Compound  Symmetry  Case  Theory  Remark  Result  measured
SrTiO₃ (perovskite, 8 f.u. cell, 2 Hf in place of Ti)  -  monoclinic Cc, single special quasirandom structure at zero stress, pseudocubic axes a ≤ b ≤ c  GGA-PBEsol  not checked against measurements; functionals give different space groups  unit-cell dimension a 3.937 Å; lattice parameter b 3.937 Å; lattice parameter c 3.955 Å; volume per f.u. 61.31 Å^3; ⟨B–X–B⟩ angle (B = octahedral cation, X = bridging anion) 165.7 °; maximum angular distortion of the unit cell from 90° 0.2 °  -
isolated neutral O–Na atom pair  -  pair energy minus the sum of the isolated-atom energies, lowest state found  scalar-relativistic MP2  not checked against measurements  interaction energy at a separation of 0.7 Å 76.08 eV; interaction energy at a separation of 0.8 Å 46.99 eV; interaction energy at a separation of 0.9 Å 30.86 eV; interaction energy at a separation of 1 Å 21.29 eV; interaction energy at a separation of 1.2 Å 8.481 eV; interaction energy at a separation of 1.3 Å 4.189 eV  -
CC(O)CHCO(a) → OCCHCO(a) + C(a) on the ruthenium (101̄1) surface  -  -  RPBE//rev-vdW-DF2  not checked against measurements  reaction energy for separately adsorbed reactants and products -0.89 eV  -
hydroxylated anatase TiO2(001), with 4.7 terminal OH per nm²  -  reaction O-H* + O-TiCl3* → (O)2TiCl2* + HCl (later ligand exchange; following O-H* + TiCl4 → O-TiCl3* + HCl; the grafted Ti is bonded to one O and one OH of the surface), 1.28 nm² cell  r²SCAN+rVV10  this method missed its lab check on barriers  forward reaction barrier, Ea,fwd 0.55 eV; activation energy of the reverse reaction starting from the adsorbed products 0.33 eV; max(Ej − Ei) over all states i and later states j of the reaction path, including the desorbed state 0.55 eV  -
the gas-phase dissociative ionization e⁻ + InMe2(NSi2H6) → InMe2 + NSi2H6⁺ (rearranged) + 2 e⁻  -  -  r²SCAN-D4//ωB97X-D3(BJ)  not checked against measurements  reaction threshold energy from thermochemistry at 0 K 9.44 eV  -
isolated neutral Mg–Kr atom pair  -  pair energy minus the sum of the isolated-atom energies, lowest state found  scalar-relativistic LDA  not checked against measurements  interaction energy at a separation of 0.5 Å 900.4 eV; interaction energy at a separation of 0.6 Å 524.8 eV; interaction energy at a separation of 0.7 Å 309.5 eV; interaction energy at a separation of 0.8 Å 191.4 eV; interaction energy at a separation of 0.9 Å 125.4 eV; interaction energy at a separation of 1 Å 86.16 eV  -
gaseous W(C6H6)(CO)3  -  name: (benzene)tricarbonyltungsten  binary-encounter-Bethe (BEB) theory on Hartree-Fock orbitals with an ωB97M-V threshold  not checked against measurements; Hartree-Fock's electronic state may differ from DFT's  peak electron-impact TICS 25.9 Å²; electron energy at the peak of the ionisation cross section 79 eV  -
tetragonal CuAl₂  I4/mcm  free-standing 3 nm thick (101) film, 48-atomic-layer slab, both surfaces Al-terminated, unrelaxed spacing of 0.34 Å to the subsurface Cu layer, T = 300 K, transport along [010]  RPBE on rescaled r²SCAN geometries  not checked against measurements  G_ball/W 23.1 G₀/nm; ballistic electrical conductance divided by cross-section area 0.585 ×10¹⁵ S/m²; ratio of ballistic conductance per cross-sectional area to that of the bulk 0.621; bulk-normalized conductivity (CRTA, same τ as bulk) 0.395  -
the gas-phase dissociative ionization e⁻ + Rh(allyl)2 → Rh(allyl) + allyl⁺ + 2 e⁻  -  -  ωB97M-V//ωB97X-D3(BJ)  not checked against measurements  reaction threshold energy from thermochemistry at 0 K 10.51 eV  -
amorphous Ga₂O₃ (a-Ga₂O₃)  -  O atom (neighbours Ga at 1.86 Å (which has 4 O), Ga at 1.87 Å (3 O), Ga at 1.95 Å (5 O); 2.95 Å from the defect) at an O vacancy (charge +1; the missing O was bonded to 3 Ga; nearest metals Ga at 1.7 Å, Ga at 2.5 Å, Ga at 2.6 Å, Ga at 3.6 Å and Ga at 3.6 Å)  HSE06 on r²SCAN geometries  not checked against measurements; a learned potential made the glass; this form is never the stable one in HSE06  ¹⁷O isotropic hyperfine coupling constant -75.8 MHz; principal value of A(¹⁷O) with the smallest magnitude -67.1 MHz; ¹⁷O HFC tensor principal value of intermediate magnitude -67.3 MHz; largest-magnitude ¹⁷O A-tensor principal component -92.9 MHz  -
cementite-type Co₃C  -  -  RPBE//rev-vdW-DF2  not checked against measurements  formation energy 0.16 eV/atom  formation enthalpy 4 kcal/mol (298 K)
gas-phase reaction Sn(nPr)Cl3 → SnHCl3 + propene  -  -  ωB97M(2)//PBE0-D3(BJ)  not checked against measurements  reaction enthalpy ΔHr at T = 298 K 127.7 kJ/mol  -
N on O's site in amorphous InGaZnO4 (cooled at 270 K/ps)  -  at an O site originally bonded to Ga at 1.87 Å, Zn at 2.03 Å, Zn at 2.05 Å, In at 2.26 Å, Fermi level at the conduction band minimum, against ½N2 and ½O2  HISS  a learned potential made the glass; not checked against measurements, and a related check on crystals missed; a single hole may be bound too weakly; one site in one model  E_f (q = 0) 5.26 eV  -
rock salt AlN with Ga on 66.7% of the cation sites  -  stress-free, one quasi-random Ga32Al16N48 cell  r²SCAN  the same calculation in HSE06 missed its lab check  calculated band gap (counting any defect levels) 2.05 eV  -
gas-phase dissociation GaMe2(NSi2H6)⁺ → GaMe(NSi2H6)⁺ + CH3  -  -  ωB97M-V//ωB97X-D3(BJ)  not checked against measurements  D(0 K) 0.93 eV  -
Si(100)-(2×1):H with one H on each dimer atom  -  etch step F2(g) → F (on a further Si) + F (on a further Si), with the surface's Si-Si parted (the first reaction of F2 near the Si-Si dimer bond of (*O)2(*SiH)SiH; O inserted in two of its back bonds), periodic surface cell, 1.18 nm² in area  HSE06-D3(BJ)//r²SCAN+rVV10  not checked against measurements  reaction energy from the separated reactants to the product -6.75 eV  -
otherwise H-covered Ge0.875Sn0.125(001)-2×1, strained to the lattice of Ge (−1.9%)  -  reaction Ge2H6(g) → GeH3* + GeH3* (dissociative adsorption) at the two atoms of one dimer (bare Ge and bare Ge), 2.56 nm² cell  transition-state theory on RPBE//r²SCAN+rVV10  r2SCAN+rVV10 missed its lab check on barriers; one random arrangement of the alloy  base-10 logarithm of the per-site rate (s⁻¹, per free site) of barrier crossing from the gas at 1 Torr and 300 °C -8.4; base-10 logarithm of the per-site rate (s⁻¹, per free site) of barrier crossing from the gas at 1 Torr and 400 °C -7.0; base-10 logarithm of the per-site rate (s⁻¹, per free site) of barrier crossing from the gas at 1 Torr and 500 °C -5.9  -
gas-phase dissociation Si2H4⁻ → SiH2⁻ + SiH2  -  parent molecule: disilene  ωB97M-V//ωB97X-D3(BJ)  not checked against measurements  D(0 K) 2.55 eV  -
amorphous HfO₂ film surface with an areal OH density of 6.7/nm²  -  CF3COOH adsorbed, 1.19 nm² slab cell, gas phase at 10 Pa  transition-state theory on ωB97M-V//r²SCAN+rVV10  not checked against measurements; one patch of a glass that a learned potential made  lg θeq for molecular adsorption at 250 °C, with no reactions considered -3.2  -
amorphous Ta2O5 with 4.7 OH per nm²  -  inhibitor layer of ethanol (bound by EtOH + OH* → C2H5O* + H2O), 1.27 nm² cell, 0.8 molecules per nm²  r²SCAN+rVV10  one patch of a glass that a learned potential made; the slab has a lower form  fractional coverage based on van der Waals radii 0.16; diameter of the widest gap between adsorbed molecules 9.8 Å; mean top-atom height of the adsorbed molecules above the surface 2.1 Å  -
gaseous CF3Br  -  name: bromotrifluoromethane  ωB97M-V//ωB97X-D3(BJ)  -  C 2p AO contribution to the excess-electron MO (optimized anion) 27 %; C 2s AO contribution to the excess-electron MO (optimized anion) 24 %; Br 4p AO contribution to the excess-electron MO (optimized anion) 21 %; F 2p AO contribution to the excess-electron MO (optimized anion) 20 %; excess-electron orbital weight outside the occupied free-atom shells (relaxed anion) 7 %; RMS radius of the excess-electron orbital in the relaxed anion 1.7 Å  -
an O vacancy near the interface of SiO2 on the polar faces of GaN  -  1.4 Å into the amorphous SiO2 from interface 2, the N face, (000-1), of GaN against SiO2, at a site bonded to 2 Si  TASK  one site in one model; includes a wider rearrangement of the stack; not converged with the cell's size; the same calculation in HSE06 missed its lab check  effective Hubbard correlation energy U of the defect at charge +1 -2.64 eV  -
reaction Al(CH3CH(CH2)CH3)2(Cp)* → Al(CH3CH(CH2)CH3)(Cp)* + CH3CH(CH2)CH3* on Al-terminated γ-TiAl(110)  -  -  optB88-vdW//rev-vdW-DF2  the same calculation in rev-vdW-DF2 missed its lab check; the saddle has no imaginary mode on a rigid slab  forward activation barrier from the adsorbed reactant 0.04 eV; transition-state energy referenced to the vapor-phase reactant -0.92 eV  -
gas-phase reaction AlH2(OEt) → AlH2(OH) + C2H4  -  -  r²SCAN-D4//PBE0-D3(BJ)  not checked against measurements  enthalpy of activation, ΔH‡, at T = 298 K for one step 248.8 kJ/mol  -
freestanding (100)-oriented tetragonal ZrO₂ (P42/nmc) thin film with a thickness of 8 cation layers  -  hkl in the 3.6 × 3.6 × 5.2 Å cell setting, 2×1 surface supercell, pristine surfaces  r²SCAN+rVV10  not checked against measurements; the film left that phase as it relaxed, and what it became depends on the search  cation interlayer distance d_1,2, counted from the surface and averaged over the two sides of the slab 1.169 Å; cation interlayer distance d_2,3, counted from the surface and averaged over the two sides of the slab 2.476 Å; cation interlayer distance d_3,4, counted from the surface and averaged over the two sides of the slab 1.329 Å; cation interlayer distance d_4,5, counted from the surface and averaged over the two sides of the slab 2.355 Å  -
Si-H oxidation step for SiGe in aqueous PAA (peracetic acid) modeled with the Si(GeH₃)₃-H cluster  -  +3 explicit H2O, 1 M etchant, 1-step oxidation  ωB97M-V/C-PCM//B3LYP-D4  this method missed its lab check  reactant-complex free energy at 25 °C, referenced to the free reactants 34.8 kJ/mol; relative free energy of the product complex (PC) at 25 °C, with the sum of the isolated reactants set to zero -375.2 kJ/mol  -
the gas-phase oxidative addition Co(CH2CHCH2)(CO)2 + Si2H6 → Co(CH2CHCH2)(SiH3)2(CO)2  -  -  transition-state theory with Eckart tunneling on r²SCAN-D4//ωB97X-D3(BJ)  the same calculation in ωB97M-V missed its lab check on rates; may be far slower at low pressure  common logarithm of the high-pressure limiting rate coefficient in cm³ molecule⁻¹ s⁻¹ at 100 °C -18.6; common logarithm of the high-pressure limiting rate coefficient in cm³ molecule⁻¹ s⁻¹ at 200 °C -17.8; common logarithm of the high-pressure limiting rate coefficient in cm³ molecule⁻¹ s⁻¹ at 300 °C -17.2; common logarithm of the high-pressure limiting rate coefficient in cm³ molecule⁻¹ s⁻¹ at 400 °C -16.8  -
zinc-blende BP  F4̄3m  substitutional W impurity at the B site (WB), charge -1, defect conc. 1E20 cm-3, w/o free-carrier scattering  r²SCAN + T-matrix and Boltzmann transport  this method missed its lab check on dopants that give free carriers  lattice contribution to thermal conductivity at room temperature including boundary scattering with Lb = 20 nm 25.0 W/mK; lattice contribution to thermal conductivity at room temperature including boundary scattering with Lb = 100 nm 51.1 W/mK; lattice contribution to thermal conductivity at room temperature including boundary scattering with Lb = 1000 nm 75.1 W/mK  -
amorphous ternary oxide containing indium and zinc in a mole ratio of 1 to 1  -  Zn atom (bonded to 4 O; 3.22 Å from the defect) at interstitial H (charge -1; as H on metal; nearest metals Zn at 1.7 Å, In at 1.9 Å, Zn at 2.5 Å, Zn at 3.2 Å and In at 3.3 Å)  r²SCAN  such values missed their lab check; a learned potential made the glass; usually not the lowest form at this charge  C_Q(⁶⁷Zn) 31.7 MHz; quadrupolar asymmetry 0.20  -
HfO₂ (polar orthorhombic, Pca2_1) co-doped with Y on 12.5% and Si on 6.25% of cation sites, with charge-compensating vacancies on 3.12% of the O sublattice  -  0 GPa, Hf₂₆Y₄Si₂O₆₂ quasirandom supercell, single configuration, single domain, 1-axis on the long axis, 3-axis on the polarization vector as defined from cubic fluorite  GGA-PBEsol  not checked against measurements; the polar phase is strongly distorted; functionals disagree widely  piezoelectric modulus e33 -1.66 C/m²  -
TaBr₃(ads) on Al₃Ta(110) with Al termination  -  -  r²SCAN+rVV10//rev-vdW-DF2  the same calculation in rev-vdW-DF2 missed its lab check  E_ads (negative if bound) -4.07 eV; formation energy with Ta(s), HBr(g) and H₂(g) as reference states -4.25 eV  -
orthorhombic LuPt  Pnma  r²SCAN geometry, b < c < a setting  GGA-PBEsol  -  average Fermi velocity 5.37 ×10⁵ m/s  -